Calculated properties

formula; space group; system; theory; remark; result
orthorhombic Mo2C; Pbcn; B at a vacancy trap on the C sublattice, B next to 6 Mo; RPBE on rescaled r2SCAN geometries; not checked against measurements; "E_b of interstitial B to the vacancy (no ZPE, E_b > 0 for attraction) 1.68 eV; B–vacancy binding energy (relative to interstitial B, positive for attraction, with r2SCAN ZPE correction) 1.67 eV"
cubic VC; Fm-3m; B at a vacancy trap on the V sublattice, B next to 4 C, host C displaced off the lattice sites; PBEsol on rescaled r2SCAN geometries; "not checked against measurements; run without spin, though r2SCAN would give the crystal moments; the lone vacancy reconstructs, with host C displaced off the lattice sites"; "E_b of interstitial B to the vacancy (no ZPE, E_b > 0 for attraction) 2.41 eV; B–vacancy binding energy (relative to interstitial B, positive for attraction, with r2SCAN ZPE correction) 2.43 eV"
PtAl2; Fm-3m; B trapped at a vacancy of Pt, B next to 8 Al; PBEsol on rescaled r2SCAN geometries; "not checked against measurements; the lowest interstitial has a host atom off its site, which may take a high barrier to reach; in the undisturbed crystal it would dissolve less, bind to vacancies much more strongly and perhaps move faster"; "E_b of interstitial B to the vacancy (no ZPE, E_b > 0 for attraction) 2.24 eV; B–vacancy binding energy (relative to interstitial B, positive for attraction, with r2SCAN ZPE correction) 2.24 eV"
AuAl2; Fm-3m; B trapped at a vacancy of Au, B next to 8 Al; PBEsol on rescaled r2SCAN geometries; "not checked against measurements; the lowest interstitial has a host atom off its site, which may take a high barrier to reach"; "E_b of interstitial B to the vacancy (no ZPE, E_b > 0 for attraction) 3.38 eV; B–vacancy binding energy (relative to interstitial B, positive for attraction, with r2SCAN ZPE correction) 3.38 eV"
hexagonal VSi2; P6_222; B at a vacancy trap on the Si sublattice, B next to 5 Si and 5 V; PBEsol on rescaled r2SCAN geometries; not checked against measurements; "E_b of interstitial B to the vacancy (no ZPE, E_b > 0 for attraction) 2.45 eV; B–vacancy binding energy (relative to interstitial B, positive for attraction, with r2SCAN ZPE correction) 2.51 eV"
hexagonal TaSi2; P6_222; B at a vacancy trap on the Si sublattice, B next to 7 Si and 5 Ta; r2SCAN+rVV10 on rescaled r2SCAN geometries; not checked against measurements; "E_b of interstitial B to the vacancy (no ZPE, E_b > 0 for attraction) 2.23 eV; B–vacancy binding energy (relative to interstitial B, positive for attraction, with r2SCAN ZPE correction) 2.29 eV"
MoP; P-6m2; B trapped at a vacancy of P, B next to 6 Mo; r²SCAN; not checked against measurements; "E_b of interstitial B to the vacancy (no ZPE, E_b > 0 for attraction) 4.41 eV; E_b of interstitial B to the vacancy (with ZPE, E_b > 0 for attraction) 4.42 eV"
cubic WN; Pm-3m; B at a vacancy trap on the W sublattice, B next to 3 N; r2SCAN+rVV10 on rescaled r2SCAN geometries; not checked against measurements; "E_b of interstitial B to the vacancy (no ZPE, E_b > 0 for attraction) 0.91 eV; B–vacancy binding energy (relative to interstitial B, positive for attraction, with r2SCAN ZPE correction) 0.90 eV"
hexagonal WC; P-6m2; B at a vacancy trap on the W sublattice, B next to 2 C; RPBE on rescaled r2SCAN geometries; not checked against measurements; "E_b of interstitial B to the vacancy (no ZPE, E_b > 0 for attraction) 1.74 eV; B–vacancy binding energy (relative to interstitial B, positive for attraction, with r2SCAN ZPE correction) 1.76 eV"